Calculated properties

Task: estimate the DFT-r2SCAN result for the orthorhombic Rh₂LaSrO₆ (011) surface in Pmn2₁.
Answer: surface energy 1.41 J/m2

Task: estimate the r²SCAN+U result for the tetragonal Ni₂Zn₅O₉ (110) surface in I4₁/acd (spin-unpolarized).
Answer: surface energy 1.18 J/m2

Q: What does DFT-r2SCAN give for the tetragonal GaNi₈Co₇ (112) surface in I4/mmm?
A: The surface energy is 2.47 J/m2.

Task: estimate the DFT-PBEsol result for the rhombohedral Re₂TaTi (112̄3) surface in R3̄m.
Answer: surface energy 3.62 J/m2

Q: What does r²SCAN+rVV10 give for the orthorhombic BiY₂Te₄ (011) surface in Imma?
A: The surface energy is 0.41 J/m2.

Q: What does DFT-r2SCAN give for the tetragonal AuCdAgGeTe₄ (105) surface in I4̄?
A: The surface energy is 0.30 J/m2.

Task: estimate the r²SCAN+rVV10 result for the (112) facet of tetragonal (SF₃)(BF₄) (trifluorosulfonium tetrafluoroborate) in P4̄.
Answer: surface energy 0.10 J/m2

Q: What does DFT-r2SCAN give for the orthorhombic SnBaGe (111) surface in Pnma?
A: The surface energy is 0.43 J/m2.

Task: estimate the DFT-r2SCAN result for the monoclinic Al₃Zn₂SiAsTe₇ (101) surface in Pm.
Answer: surface energy 0.41 J/m2

Q: What does DFT-r2SCAN give for the orthorhombic BeLa₂O₄ (121) surface in Pnma (remark: perhaps lowered by a distortion)?
A: The surface energy is 0.80 J/m2.

Q: What does DFT-r2SCAN give for the (101) surface of Be2SiC2 in P-4m2 (remark: may be polar)?
A: The surface energy is 2.21 J/m2.

Q: What does DFT-r2SCAN give for the (001) surface of La2TiNbO3N3 in Pm?
A: The surface energy is 1.27 J/m2.

Task: estimate the r²SCAN+rVV10 result for the (100) surface of AgPbBi3Te3 in Pm-3m.
Answer: surface energy 0.45 J/m2

Q: What does DFT-r2SCAN give for the (20-1) surface of CrSiP2ON5 in Cm (remark: may be polar)?
A: The surface energy is 2.45 J/m2.

Task: estimate the DFT-r2SCAN result for the orthorhombic ordered Sc₀.₅Al₀.₅N (100) surface in Pna2₁.
Answer: surface energy 1.82 J/m2

Q: What does DFT-r2SCAN give for the (100) surface of Pt2ZrO4 in I41/a?
A: The surface energy is 1.19 J/m2.

Task: estimate the r²SCAN+rVV10 result for the rhombohedral In₇Cu₃TlTe₁₂I (011̄2) surface in R3 (remark: may be polar).
Answer: surface energy 0.44 J/m2

Q: What does r²SCAN+rVV10 give for the trigonal GaSi₂Se (101̄2) surface in P3̄m1?
A: The surface energy is 1.23 J/m2.

Q: What does r²SCAN+rVV10 give for the hexagonal Ta₃Sc₂CoBa₆O₁₈ (101̄0) surface in P6̄m2 (spin-unpolarized) (remark: may be polar)?
A: The surface energy is 1.78 J/m2.

Q: What does DFT-r2SCAN give for the orthorhombic SnRh₂BaO₆ (001) surface in Cmcm (remark: may be polar)?
A: The surface energy is 1.37 J/m2.

Q: What does DFT-r2SCAN give for the orthorhombic silver(I) thiocyanate (001) surface?
A: The surface energy is 0.10 J/m2.

Q: What does DFT-r2SCAN give for the rhombohedral Ge₂Te₃ (0001) surface in R3̄m?
A: The surface energy is 0.06 J/m2.

Task: estimate the DFT-r2SCAN result for the half-Heusler BiNiSc (100) surface (spin-unpolarized).
Answer: surface energy 1.33 J/m2

Task: estimate the DFT-r2SCAN result for the orthorhombic BeZnS₂ (320) surface in Pna2₁.
Answer: surface energy 0.55 J/m2

Q: What does DFT-r2SCAN give for the (110) surface of Ru2FeSi in Fm-3m?
A: The surface energy is 2.49 J/m2.

Q: What does DFT-r2SCAN give for the orthorhombic RhTc₈Ge (011) surface in Amm2?
A: The surface energy is 2.61 J/m2.

Q: What does DFT-r2SCAN give for the trigonal ZnCuYAsP (0001) surface in P3m1 (remark: may be polar)?
A: The surface energy is 0.68 J/m2.

Task: estimate the DFT-r2SCAN result for the hexagonal ordered Ta₀.₅Nb₀.₅N (101̄0) surface in P6₃/mmc.
Answer: surface energy 2.76 J/m2

Task: estimate the r²SCAN+rVV10 result for the (10-13) surface of WMoSe2S2 in P-6m2 (remark: may be polar).
Answer: surface energy 1.24 J/m2

Q: What does r²SCAN+rVV10 give for the (10-10) surface of Cu2InGaO4 in P-3m1?
A: The surface energy is 0.87 J/m2.

Task: estimate the DFT-r2SCAN result for the monoclinic Mg₂Si₅N₈ (111) surface in Cc (remark: may be polar).
Answer: surface energy 2.30 J/m2

Task: estimate the r²SCAN+rVV10 result for the orthorhombic Bi₂Pb₃Te₆ (001) surface in Cmcm.
Answer: surface energy 0.29 J/m2